DFT results

Compound, Theory, Nearest-neighbor Al-Al distance (shortest) [Å]
the Σ43 (761)[-111] symmetric tilt grain boundary in fcc Al, r2SCAN, 2.58